Ti2VMn2Zn3 [Amm2, no. 38], +2% biaxial strain in the (001) plane | revPBE (remark: doubtful) | density of states within about 0.2 eV of the Fermi energy 0.716 states/eV per atom | electron spin polarization in an energy window around EF 17.88 % | largest atomic spin magnetic moment 2.476 μ_B
gallium antimonide (GaSb), 2D sheet | WC (remark: doubtful) | density of states within about 0.2 eV of the Fermi energy 0.224 states/eV per atom
Sc2Fe2N3Cl3 [P-6m2, no. 187] | PBE (remark: not the ground state) | density of states within about 0.2 eV of the Fermi energy 0.677 states/eV per atom | electron spin polarization in an energy window around EF -62.83 % | largest atomic spin magnetic moment 3.244 μ_B
HfNb2N3 [P-3m1, no. 164] | r2SCAN | density of states within about 0.2 eV of the Fermi energy 0.408 states/eV per atom